Computed values

β-MoSi2 (P6222), Pb substituting for Si, 1 in 18 by DFT-r2SCAN → a-axis length 4.647 Å, c-axis lattice parameter 6.647 Å, average of the 10 shortest interatomic distances from the doping site 2.744 Å, ΔV/V (per-atom volumes) 3.677 %